Simulation summary

| crystal | space group | system | theory | remark | result |
|---|---|---|---|---|---|
| amorphous HfO<sub>2</sub> with 6.7 OH/nm² | - | reaction O-[C4H12NSi]* + Hf(NMe2)4 → O-Hf(NMe2)3* + [C4H12NSi]NMe2 (Hf(NMe2)4 = tetrakis(dimethylamido)hafnium) at a full inhibitor layer of bis(dimethylamino)dimethylsilane (bound by SiMe2(NMe2)2 + H* → SiC4H12N* + C2H7N; 1.7 per nm²), less one molecule per cell,, 1.19 nm² cell | optB88-vdW//r2SCAN+rVV10 | not checked against measurements; one patch of a glass that a learned potential made; other bonds change too; the separated products may be too high | reaction energy from the separated reactants to the separated products -0.26 eV |
| the gas-phase dissociative electron attachment e⁻ + Ni(CNMe) → Ni + CNMe⁻ (as loosely held pieces) | - | CNMe: methyl isocyanide | B2GP-PLYP-D3(BJ)//ωB97X-D3(BJ) | not checked against measurements; the double hybrid and the other functionals disagree | reaction threshold energy from thermochemistry at 0 K 2.78 eV |
| gas-phase dissociative ionization e⁻ + As(SiMe3)Cl2 → As(SiMe3)Cl + Cl⁺ + 2 e⁻ | - | - | PBE0-D3(BJ)//ωB97X-D3(BJ) | not checked against measurements | reaction threshold energy from thermochemistry at 0 K 16.22 eV |
| adlayer of SiF on the Si termination of Mo<sub>3</sub>Si(110) | - | 1.35 nm² cell | rev-vdW-DF2 | not checked against measurements | Ē_f per adsorbate (θ = 0.7 nm⁻², zero of energy: HF(g), SiH<sub>4</sub>(g), H<sub>2</sub>(g)) -1.69 eV; Ē_f per adsorbate (θ = 3.0 nm⁻², zero of energy: HF(g), SiH<sub>4</sub>(g), H<sub>2</sub>(g)) -1.79 eV; Ē_f per adsorbate (θ = 5.9 nm⁻², zero of energy: HF(g), SiH<sub>4</sub>(g), H<sub>2</sub>(g)) -1.66 eV; Ē_f per adsorbate (θ = 8.9 nm⁻², zero of energy: HF(g), SiH<sub>4</sub>(g), H<sub>2</sub>(g)) -1.57 eV; Ē_f per adsorbate (θ = 11.8 nm⁻², zero of energy: HF(g), SiH<sub>4</sub>(g), H<sub>2</sub>(g)) -1.39 eV |
| freestanding (0001)-oriented α-Al<sub>2</sub>O<sub>3</sub> (corundum structure, R-3c) film 8 cation layers thick | - | indexed on a 4.8 × 4.8 × 13.0 Å cell, with 1 H2O taken up on each face per 20 Å² cell | r2SCAN+rVV10 | not checked against measurements | effective coordination number (ECN) in cation layer 1 from the surface, top and bottom averaged 4.8; effective coordination number (ECN) in cation layer 2 from the surface, top and bottom averaged 5.8; effective coordination number (ECN) in cation layer 3 from the surface, top and bottom averaged 5.8; effective coordination number (ECN) in cation layer 4 from the surface, top and bottom averaged 5.8 |
| antipolar orthorhombic (Pbca) ZrO<sub>2</sub> doped with 6.25 cat.% Al, charge-compensated by oxygen vacancies on 1.56% of the O sites | - | stress-free, one quasi-random Zr30Al2O63 cell | DFT-LDA | not checked against measurements | computed bandgap energy (counting any defect levels) 3.61 eV |
| InGaZnO4 | P2/m | Ir on Ga's site, Ga and Zn ordered in rows, charge +3, spin 1/2, about Cs symmetry, nucleus: In with 6 O at 2.12 to 2.31 Å, 3.71 Å from the atom with the most spin, mean of 2 alike | HSE | - | spin-up minus spin-down electron count in the atom's Voronoi cell 0.001 electrons; N<sub>s</sub>↑ − N<sub>s</sub>↓ in the atom's PAW sphere -0.002 electrons; atomic d spin population ρ<sub>d</sub> (PAW sphere) 0.002 electrons |
| (101)-oriented α-cristobalite SiO<sub>2</sub> with surface Si–H species at an areal density of 4.9 nm⁻² | - | reaction Si-H* + MoCl5 → Si-MoCl4* + HCl, 1.63 nm² cell | r2SCAN+rVV10 | not checked against measurements | reaction energy before product desorption, relative to the separated reactants 0.32 eV; reaction energy from the separated reactants to the separated products 0.57 eV; energy of desorption of the volatile product 0.25 eV |
| amorphous InGaZnO_x (In/Ga/Zn molar ratio 2/1/1) | - | O atom (neighbours Ga at 1.89 Å (which has 4 O), In at 2.07 Å (4 O), In at 2.30 Å (6 O); 2.07 Å from the defect) at an O vacancy (charge +2; the missing O was bonded to 4 In; nearest metals In at 2.1 Å, In at 2.2 Å, In at 2.6 Å, In at 2.9 Å and In at 3.5 Å) | LAK on r2SCAN geometries | such values missed their lab check; a learned potential made the glass | ¹⁷O C_Q 5.99 MHz; quadrupolar asymmetry parameter η<sub>Q</sub> 0.46 |
| gas-phase reaction TeCl(NEtMe) → TeCl + NEtMe | - | - | a collision-limit estimate on r2SCAN-D4//PBE0-D3(BJ) | not checked against measurements; spin-orbit coupling is treated only roughly | upper limit of log10 k∞ (k∞ in s⁻¹) at 200 °C -0.6; upper limit of log10 k∞ (k∞ in s⁻¹) at 300 °C 2.7; upper limit of log10 k∞ (k∞ in s⁻¹) at 400 °C 5.0 |
| SrHfO<sub>3</sub> in the perovskite structure with 1 vacant Hf site and 2 vacant O sites for every 8 formula units | - | lowest arrangement found, stress-free, space group P1, pseudocubic axes a ≤ b ≤ c | DFT-LDA | the same calculation in PBEsol on the r2SCAN+rVV10 structure missed its lab check | clamped-ion permittivity ε<sub>∞</sub>,a 4.20; ε<sub>∞</sub> along b 4.18; ε^∞_cc 4.20 |
| gaseous SnCl2Br⁻ | - | singlet, anion of: bromodichlorotin | ωB97X-D3(BJ) | - | harmonic normal-mode frequency no. 1 of 6 counted from the lowest 83 cm⁻¹; harmonic normal-mode frequency no. 2 of 6 counted from the lowest 90 cm⁻¹; harmonic normal-mode frequency no. 3 of 6 counted from the lowest 116 cm⁻¹; harmonic normal-mode frequency no. 4 of 6 counted from the lowest 209 cm⁻¹; harmonic normal-mode frequency no. 5 of 6 counted from the lowest 284 cm⁻¹; harmonic normal-mode frequency no. 6 of 6 counted from the lowest 306 cm⁻¹ |